Simulation summary

Cu₂Pd₇ (C2/m)
functional: r2SCAN meta-GGA
cell volume per atom: 14.2 Å3/atom

ordered Hf₀.₂₅Zr₀.₇₅S₀.₇₅Se₁.₂₅ (Cm), at 8 GPa
functional: PET-OMat-S+D3(BJ) (machine-learned potential)
cell volume per atom: 20.4 Å3/atom